crystal, case, method, remark, isotropic hyperfine constant a_iso of ¹³⁹La [MHz], lanthanum-139 axial hyperfine parameter b (with A∥ = a + 2b) [MHz]
hexagonal La₂O₃, "F(O)–V(O) complex, charge -3, spin 1, on the O site with 6 La at a mean 2.73 Å and the O site with 4 La at a mean 2.39 Å, about C1 symmetry, nucleus: La with 5 O at 2.36 to 3.12 Å and 1 F at 2.94 Å, 3.84 Å from the atom with the most spin", PBEsol on HSE06 geometries, "hardly checked against measurements for such a metal; the ground state is unsure; the orbital term is left out, and may be large; the isotropic part lacks core polarization", 35.7, 6.08